First-principles data

glassy Ga2O3, O atom (bonded to 3 Ga; 3.68 Å from the defect) at an O vacancy (charge +2; the missing O was bonded to 3 Ga; nearest metals Ga at 1.4 Å, Ga at 2.0 Å, Ga at 2.3 Å, Ga at 2.7 Å and Ga at 3.3 Å)
functional: r2SCAN
remark: such values missed their lab check; a learned potential made the glass
¹⁷O quadrupole coupling C_Q (eQV_zz/h): 5.58 MHz
electric-field-gradient (EFG) asymmetry η: 0.22

amorphous In-Ga-Zn-O (In:Ga:Zn = 10:1:1), O atom (bonded to 3 In and 1 Zn; 2.59 Å from the defect) at an O vacancy (charge 0; the missing O was bonded to 4 In; nearest metals In at 1.5 Å, In at 1.9 Å, In at 2.4 Å, In at 2.6 Å and In at 3.7 Å)
functional: HSE06 on r2SCAN geometries
remark: such values missed their lab check; a learned potential made the glass; includes a lasting rearrangement of the glass
¹⁷O quadrupole coupling C_Q (eQV_zz/h): -2.76 MHz

amorphous In-Ga-Zn oxide (In:Ga:Zn = 2:1:3), O atom (bonded to 3 Zn; to 4 Zn without the defect; 1.66 Å from the defect) at interstitial H (charge -1; as a hydroxyl; nearest metals Zn at 2.3 Å, Zn at 2.3 Å, Zn at 2.5 Å, Zn at 2.6 Å and Zn at 2.8 Å)
functional: LAK on r2SCAN geometries
remark: such values missed their lab check; a learned potential made the glass; metals trap two of the electrons, and in HSE06 such forms are almost never as stable as charge +1; includes a lasting rearrangement of the glass
¹⁷O quadrupole coupling C_Q (eQV_zz/h): 3.45 MHz

amorphous In-Ga-Zn-O (In:Ga:Zn = 4:1:1), O atom (bonded to 4 In; 3.81 Å from the defect) (the higher in coupling of 2 such) at an O vacancy holding one H (charge -1; as H on metal; the missing O was bonded to 1 In and 2 Ga; nearest metals Ga at 1.6 Å, In at 1.7 Å, Ga at 2.1 Å, In at 3.5 Å and In at 3.6 Å)
functional: r2SCAN
remark: such values missed their lab check; a learned potential made the glass; it may ionize in a larger cell; metals trap two of the electrons, and in HSE06 such forms are almost never as stable as charge +1
¹⁷O quadrupole coupling C_Q (eQV_zz/h): 2.23 MHz
electric-field-gradient (EFG) asymmetry η: 0.39

amorphous In-Ga-Zn-O (In:Ga:Zn = 5:1:6), O atom (bonded to 2 In and 2 Zn; 2.65 Å from the defect) at an O vacancy with one H 2.7 Å away (charge -1; as H on metal; the missing O was bonded to 1 In and 3 Zn; the metals nearest to the vacant site are Zn at 1.6 Å, Zn at 1.8 Å, In at 2.0 Å, Zn at 2.2 Å and Zn at 3.1 Å)
functional: HSE06 on r2SCAN geometries
remark: such values missed their lab check; a learned potential made the glass; it may ionize in a larger cell; metals trap two of the electrons, and in HSE06 such forms are almost never as stable as charge +1
¹⁷O quadrupole coupling C_Q (eQV_zz/h): 2.09 MHz

low-density amorphous InGaZnO4 (4.75 g/cm³), O atom (bonded to 1 In and 2 Ga; 3.39 Å from the defect) at an O vacancy (charge +2; the missing O was bonded to 3 In and 1 Ga; nearest metals In at 2.0 Å, In at 2.2 Å, Ga at 2.4 Å, In at 2.8 Å and Zn at 3.6 Å)
functional: HSE06 on r2SCAN geometries
remark: such values missed their lab check; a learned potential made the glass; includes a lasting rearrangement of the glass
¹⁷O quadrupole coupling C_Q (eQV_zz/h): 5.31 MHz

amorphous In-Ga oxide (In:Ga = 1:5), O atom (bonded to 3 Ga; 3.19 Å from the defect) at an O vacancy with two H 4.0 and 5.8 Å away (charge +2; as one H on metal and a hydroxyl; the missing O was bonded to 3 Ga; the metals nearest to the vacant site are Ga at 2.1 Å, Ga at 2.2 Å, Ga at 2.6 Å, Ga at 2.8 Å and Ga at 3.0 Å)
functional: LAK on r2SCAN geometries
remark: such values missed their lab check; a learned potential made the glass; includes a lasting rearrangement of the glass
¹⁷O quadrupole coupling C_Q (eQV_zz/h): 6.04 MHz

amorphous Ga-Zn oxide (Ga:Zn = 2:1), O atom (bonded to 2 Ga and 1 Zn; 3.83 Å from the defect) at interstitial H (charge -1; as H on metal; nearest metals Zn at 1.6 Å, Ga at 1.9 Å, Ga at 2.9 Å, Ga at 2.9 Å and Ga at 3.0 Å)
functional: HSE06 on r2SCAN geometries
remark: such values missed their lab check; a learned potential made the glass; usually not the lowest form at this charge
¹⁷O quadrupole coupling C_Q (eQV_zz/h): 5.55 MHz

amorphous In-Zn oxide (In:Zn = 1:3), O atom (bonded to 1 In and 3 Zn; 3.61 Å from the defect) at an O vacancy with one H 2.5 Å away (charge -1; as H on metal; the missing O was bonded to 1 In and 3 Zn; the metals nearest to the vacant site are Zn at 1.5 Å, Zn at 1.7 Å, In at 2.1 Å, Zn at 2.1 Å and Zn at 3.1 Å)
functional: HSE06 on r2SCAN geometries
remark: such values missed their lab check; a learned potential made the glass; it may ionize in a larger cell; metals trap two of the electrons, and in HSE06 such forms are almost never as stable as charge +1
¹⁷O quadrupole coupling C_Q (eQV_zz/h): 3.25 MHz

amorphous In-Ga-Zn oxide (In:Ga:Zn = 1:4:1), O atom (bonded to 2 Ga; 2.61 Å from the defect) at an O vacancy holding one H (charge +1; as H on metal; the missing O was bonded to 2 Ga and 1 Zn; nearest metals Ga at 1.7 Å, Ga at 2.2 Å, Zn at 2.7 Å, Ga at 2.9 Å and Ga at 3.5 Å)
functional: LAK on r2SCAN geometries
remark: such values missed their lab check; a learned potential made the glass; the sign means little, as η is near 1
¹⁷O quadrupole coupling C_Q (eQV_zz/h): 4.50 MHz

gallium zinc oxide (amorphous, 5 Ga per 1 Zn), O atom (bonded to 3 Ga at 1.85 to 1.89 Å) (the 3rd highest in coupling of 4 such), defect-free, quenched sample 8
functional: HSE06 on r2SCAN geometries
remark: such values missed their lab check; a learned potential made the glass
¹⁷O quadrupole coupling C_Q (eQV_zz/h): 5.87 MHz

indium zinc oxide (amorphous, 1 In per 2 Zn), O atom (bonded to 4 Zn at 1.94 to 2.07 Å), defect-free, quenched sample 5
functional: HSE06 on r2SCAN geometries
remark: such values missed their lab check; a learned potential made the glass
¹⁷O quadrupole coupling C_Q (eQV_zz/h): -3.29 MHz

amorphous In-Ga-Zn-O (In:Ga:Zn = 3:2:1), O atom (bonded to 4 In and 1 Zn; 3.16 Å from the defect) at an O vacancy holding one H (charge +1; as H on metal; the missing O was bonded to 2 In, 1 Ga and 1 Zn; nearest metals Ga at 1.9 Å, Zn at 2.1 Å, In at 2.3 Å, In at 2.7 Å and In at 3.2 Å)
functional: LAK on r2SCAN geometries
remark: such values missed their lab check; a learned potential made the glass
¹⁷O quadrupole coupling C_Q (eQV_zz/h): -1.91 MHz

gallium zinc oxide (amorphous, 1 Ga per 5 Zn), O atom (bonded to 1 Ga and 2 Zn at 1.81 to 1.98 Å), defect-free, quenched sample 6
functional: r2SCAN
remark: such values missed their lab check; a learned potential made the glass
¹⁷O quadrupole coupling C_Q (eQV_zz/h): 3.90 MHz
electric-field-gradient (EFG) asymmetry η: 0.18

indium zinc oxide (amorphous, 1 In per 5 Zn), O atom (bonded to 2 In and 2 Zn; 3.00 Å from the defect) at an O vacancy holding one H (charge -1; as H on metal; the missing O was bonded to 2 In and 1 Zn; nearest metals In at 1.7 Å, Zn at 1.8 Å, In at 2.6 Å, Zn at 2.8 Å and In at 3.0 Å)
functional: LAK on r2SCAN geometries
remark: such values missed their lab check; a learned potential made the glass; it may ionize in a larger cell; metals trap two of the electrons, and in HSE06 such forms are almost never as stable as charge +1
¹⁷O quadrupole coupling C_Q (eQV_zz/h): 2.14 MHz

indium gallium oxide (amorphous, 2 In per 1 Ga), O atom (bonded to 3 In and 1 Ga; 3.55 Å from the defect) at interstitial H (charge -1; as a hydroxyl; nearest metals Ga at 2.4 Å, In at 2.6 Å, Ga at 2.8 Å, In at 3.0 Å and In at 3.1 Å)
functional: HSE06 on r2SCAN geometries
remark: such values missed their lab check; a learned potential made the glass; metals trap two of the electrons, and in HSE06 such forms are almost never as stable as charge +1
¹⁷O quadrupole coupling C_Q (eQV_zz/h): -2.19 MHz

amorphous In-Ga-Zn oxide (In:Ga:Zn = 2:3:1), O atom (bonded to 2 In and 1 Ga at 1.87 to 2.15 Å), defect-free, quenched sample 6
functional: r2SCAN
remark: such values missed their lab check; a learned potential made the glass
¹⁷O quadrupole coupling C_Q (eQV_zz/h): 6.91 MHz
electric-field-gradient (EFG) asymmetry η: 0.33

gallium zinc oxide (amorphous, 1 Ga per 1 Zn), O atom (bonded to 2 Ga and 1 Zn at 1.83 to 2.18 Å), defect-free, quenched sample 4
functional: r2SCAN
remark: such values missed their lab check; a learned potential made the glass
¹⁷O quadrupole coupling C_Q (eQV_zz/h): -5.78 MHz
electric-field-gradient (EFG) asymmetry η: 0.32

indium gallium oxide (amorphous, 3 In per 1 Ga), O atom (bonded to 3 In; 3.97 Å from the defect) at an O vacancy holding one H (charge -1; as H on metal; the missing O was bonded to 3 In and 1 Ga; nearest metals In at 1.9 Å, In at 2.0 Å, Ga at 2.1 Å, In at 2.7 Å and Ga at 3.7 Å)
functional: HSE06 on r2SCAN geometries
remark: such values missed their lab check; a learned potential made the glass; it may ionize in a larger cell; metals trap two of the electrons, and in HSE06 such forms are almost never as stable as charge +1
¹⁷O quadrupole coupling C_Q (eQV_zz/h): 5.09 MHz

amorphous In-Ga-Zn-O (In:Ga:Zn = 3:1:2), O atom (bonded to 1 In and 3 Zn; 3.30 Å from the defect) at an O vacancy with one H 4.4 Å away (charge -1; as H on metal; the missing O was bonded to 3 In; the metals nearest to the vacant site are In at 1.5 Å, In at 2.2 Å, Ga at 2.5 Å, In at 2.7 Å and In at 3.5 Å)
functional: LAK on r2SCAN geometries
remark: such values missed their lab check; a learned potential made the glass; it may ionize in a larger cell; metals trap two of the electrons, and in HSE06 such forms are almost never as stable as charge +1; includes a lasting rearrangement of the glass
¹⁷O quadrupole coupling C_Q (eQV_zz/h): 1.99 MHz

amorphous In-Ga-Zn oxide (In:Ga:Zn = 1:3:2), O atom (bonded to 3 Ga at 1.85 to 1.89 Å), defect-free, quenched sample 8
functional: HSE06 on r2SCAN geometries
remark: such values missed their lab check; a learned potential made the glass
¹⁷O quadrupole coupling C_Q (eQV_zz/h): 6.25 MHz

amorphous Ga-Zn oxide (Ga:Zn = 1:2), O atom (bonded to 3 Ga; 3.36 Å from the defect) at an O vacancy (charge +2; the missing O was bonded to 1 Ga and 3 Zn; nearest metals Zn at 2.5 Å, Zn at 2.7 Å, Zn at 2.8 Å, Zn at 2.9 Å and Ga at 3.0 Å)
functional: LAK on r2SCAN geometries
remark: such values missed their lab check; a learned potential made the glass; includes a lasting rearrangement of the glass
¹⁷O quadrupole coupling C_Q (eQV_zz/h): 5.60 MHz

amorphous In-Ga-Zn-O (In:Ga:Zn = 2:1:2), O atom (bonded to 2 In, 1 Ga and 1 Zn; to 1 In, 1 Ga and 2 Zn without the defect; 2.23 Å from the defect) at an O vacancy with one H 3.2 Å away (charge -1; as H on metal; the missing O was bonded to 1 In, 1 Ga and 2 Zn; the metals nearest to the vacant site are Ga at 1.5 Å, In at 1.9 Å, Zn at 2.2 Å, In at 3.0 Å and In at 3.6 Å)
functional: r2SCAN
remark: such values missed their lab check; a learned potential made the glass; metals trap two of the electrons, and in HSE06 such forms are almost never as stable as charge +1
¹⁷O quadrupole coupling C_Q (eQV_zz/h): 2.41 MHz
electric-field-gradient (EFG) asymmetry η: 0.56

amorphous In2O3, O atom (bonded to 4 In at 2.10 to 2.43 Å), defect-free, quenched sample 5
functional: HSE06 on r2SCAN geometries
remark: such values missed their lab check; a learned potential made the glass
¹⁷O quadrupole coupling C_Q (eQV_zz/h): -2.96 MHz

amorphous In-Ga-Zn oxide (In:Ga:Zn = 2:1:1), O atom (bonded to 1 In, 1 Ga and 2 Zn; 2.92 Å from the defect) at an O vacancy (charge 0; the missing O was bonded to 3 In and 1 Zn; nearest metals In at 1.8 Å, Zn at 2.1 Å, In at 2.3 Å, In at 2.3 Å and Ga at 3.3 Å)
functional: HSE06 on r2SCAN geometries
remark: such values missed their lab check; a learned potential made the glass; the sign means little, as η is near 1
¹⁷O quadrupole coupling C_Q (eQV_zz/h): 2.72 MHz

amorphous In-Ga oxide (In:Ga = 1:1), O atom (bonded to 2 In and 1 Ga; 3.45 Å from the defect) at an O vacancy holding one H (charge -1; as H on metal; the missing O was bonded to 1 In and 2 Ga; nearest metals Ga at 2.0 Å, Ga at 2.2 Å, In at 2.3 Å, In at 2.8 Å and In at 3.5 Å)
functional: HSE06 on r2SCAN geometries
remark: such values missed their lab check; a learned potential made the glass; metals trap two of the electrons, and in HSE06 such forms are almost never as stable as charge +1; includes a lasting rearrangement of the glass
¹⁷O quadrupole coupling C_Q (eQV_zz/h): -4.61 MHz

amorphous In-Ga-Zn oxide (In:Ga:Zn = 1:1:4), O atom (bonded to 1 In, 1 Ga and 2 Zn; 3.47 Å from the defect) at an O vacancy with one H 4.2 Å away (charge -1; as H on metal; the missing O was bonded to 4 Zn; the metals nearest to the vacant site are Zn at 1.5 Å, Zn at 1.7 Å, In at 2.1 Å, Zn at 2.7 Å and Zn at 3.3 Å)
functional: LAK on r2SCAN geometries
remark: such values missed their lab check; a learned potential made the glass; it may ionize in a larger cell; metals trap two of the electrons, and in HSE06 such forms are almost never as stable as charge +1
¹⁷O quadrupole coupling C_Q (eQV_zz/h): 2.43 MHz

amorphous In-Ga-Zn oxide (In:Ga:Zn = 3:1:1), O atom (bonded to 3 In; 3.61 Å from the defect) at an O vacancy holding two H (charge +2; as one H on metal and a hydroxyl; the missing O was bonded to 3 In and 1 Zn; nearest metals In at 2.1 Å, In at 2.2 Å, Zn at 2.7 Å, In at 2.7 Å and Zn at 2.9 Å)
functional: r2SCAN
remark: such values missed their lab check; a learned potential made the glass
¹⁷O quadrupole coupling C_Q (eQV_zz/h): 5.78 MHz
electric-field-gradient (EFG) asymmetry η: 0.45

amorphous In-Ga-Zn-O (In:Ga:Zn = 4:2:3), O atom (bonded to 2 In and 1 Zn; 2.53 Å from the defect) at an O vacancy holding two H (charge 0; as two H on metals; the missing O was bonded to 1 In, 1 Ga and 2 Zn; nearest metals Ga at 1.6 Å, Zn at 1.9 Å, In at 2.5 Å, Zn at 2.7 Å and Zn at 3.4 Å)
functional: r2SCAN
remark: such values missed their lab check; a learned potential made the glass
¹⁷O quadrupole coupling C_Q (eQV_zz/h): 4.64 MHz
electric-field-gradient (EFG) asymmetry η: 0.79

amorphous In-Ga-Zn oxide (In:Ga:Zn = 1:1:2), O atom (bonded to 2 In and 1 Zn; 3.21 Å from the defect) at an O vacancy with one H 3.1 Å away (charge -1; as H on metal; the missing O was bonded to 1 In, 1 Ga and 2 Zn; the metals nearest to the vacant site are In at 1.7 Å, In at 2.1 Å, Zn at 2.2 Å, Ga at 2.7 Å and Zn at 3.2 Å)
functional: HSE06 on r2SCAN geometries
remark: such values missed their lab check; a learned potential made the glass; metals trap two of the electrons, and in HSE06 such forms are almost never as stable as charge +1; includes a lasting rearrangement of the glass; the sign means little, as η is near 1
¹⁷O quadrupole coupling C_Q (eQV_zz/h): 2.25 MHz

amorphous In-Zn oxide (In:Zn = 1:1), O atom (bonded to 2 In and 2 Zn at 2.00 to 2.45 Å), defect-free, quenched sample 7
functional: r2SCAN
remark: such values missed their lab check; a learned potential made the glass
¹⁷O quadrupole coupling C_Q (eQV_zz/h): 5.25 MHz
electric-field-gradient (EFG) asymmetry η: 0.24

amorphous In-Ga oxide (In:Ga = 1:2), O atom (bonded to 2 In and 2 Ga; 2.92 Å from the defect) at interstitial H (charge -1; as H on metal; nearest metals Ga at 1.6 Å, In at 2.5 Å, Ga at 2.7 Å, Ga at 2.8 Å and In at 3.5 Å)
functional: LAK on r2SCAN geometries
remark: such values missed their lab check; a learned potential made the glass; usually not the lowest form at this charge; includes a lasting rearrangement of the glass
¹⁷O quadrupole coupling C_Q (eQV_zz/h): 3.57 MHz